DFT results

According to PBE0-D3(BJ)/SMD//B3LYP-D4 with no outer waters, the reaction [Cu(H$_{2}$O)$_{4}$]⁺ + C$_{4}$H$_{5}$NO$_{4}$²⁻ ⇌ [Cu(C$_{4}$H$_{5}$NO$_{4}$)(H$_{2}$O)]⁻ + 3 H$_{2}$O in aqueous solution (ligand, in any protonation state: L-aspartate) (remark: the same calculation in ωB97M-V/SMD missed its lab check; the method's mean absolute error on like measurements is 8.8 log units) has a binding constant expressed as log10 K at 25 °C of 13.6.

At the LC-ωPBE-D3(BJ)/SMD//B3LYP-D4 with no outer waters level, the ligand-exchange equilibrium [Fe(H$_{2}$O)$_{6}$]³⁺ + C$_{6}$H$_{4}$NO$_{2}$⁻ ⇄ [Fe(C$_{6}$H$_{4}$NO$_{2}$)(H$_{2}$O)$_{4}$]²⁺ + 2 H$_{2}$O in aqueous medium (ligand, in any protonation state: picolinate) (remark: the same calculation in ωB97M-V/SMD missed its lab check; the method's mean absolute error on like measurements is 8.8 log units) shows a binding constant expressed as log10 K at 25 °C of 21.6.